Calculated properties

r²SCAN+rVV10 run on two-layer ZnSeO₃(H₂O) finished: reversible work of separation per unit interface area = 0.250 J m-2, shear stiffness = 30.8 GPa/nm, interlayer gap measured between outermost atom centers = 2.53 Å
r²SCAN+rVV10 run on Pm-3m HoRh(110) on Pm-3m YPd3(110) finished: work of separation (WoS) = 3.36 J m-2, d_min (film–substrate) = 2.61 Å, contact potential across the interface = -0.680 eV
r²SCAN+rVV10 run on Fm-3m Al(111) on Pnma SrV2O6(001) (remark: this method failed a lab check: work of separation) finished: work of separation (WoS) = 1.18 J m-2
r²SCAN+rVV10 run on film of GdScO₃(001) [Pnma] on KBr(110) [Fm-3m] finished: work of separation (WoS) = 0.560 J m-2, d_min (film–substrate) = 2.64 Å, interface dipole Δ = 0.940 eV
r²SCAN+rVV10 run on film of Na(110) [Im-3m] on WTe₂(001) [Pmn2₁] finished: work of separation (WoS) = 0.733 J m-2, d_min (film–substrate) = 3.06 Å, contact potential across the interface = -1.79 eV
r²SCAN+rVV10 run on film of NdGa₂(10-11) [P6/mmm] on Au(110) [Fm-3m] finished: work of separation (WoS) = 2.66 J m-2, d_min (film–substrate) = 2.48 Å, contact potential across the interface = -1.14 eV
r²SCAN+rVV10 run on film of YNiSb(110) [F-43m] on KBr(100) [Fm-3m] finished: work of separation (WoS) = 0.506 J m-2, d_min (film–substrate) = 2.61 Å, interface dipole Δ = 1.90 eV
r²SCAN+rVV10 run on film of Cs₂PtC₂(10-10) [P-3m1] on LiBr(100) [Fm-3m] finished: work of separation (WoS) = 0.168 J m-2, d_min (film–substrate) = 3.46 Å, interface dipole Δ = -0.218 eV
r²SCAN+rVV10 run on film of Sr(0001) [P6₃/mmc] on KF(100) [Fm-3m] (remark: this method failed a lab check: work of separation) finished: work of separation (WoS) = 0.238 J m-2
r²SCAN+rVV10 run on P42/mnm MgH2(100) on Pa-3 ZnSe2(100) finished: work of separation (WoS) = 0.663 J m-2, d_min (film–substrate) = 1.48 Å, interface dipole Δ = -0.718 eV
r²SCAN+rVV10 run on Ta-terminated TaN(0001) (ε-TaN structure) covered by Cu(111) finished: interfacial cleavage energy = 4.74 J m-2, W_ad (capped at 2γ_metal) = 3.71 J m-2, contact angle = 0 °, interface spacing = 1.94 Å
r²SCAN+rVV10 run on P63/mmc ZrNi3(0001) on I4/mcm Hf2Ge(112) finished: work of separation (WoS) = 3.82 J m-2, d_min (film–substrate) = 2.43 Å, contact potential across the interface = 0.999 eV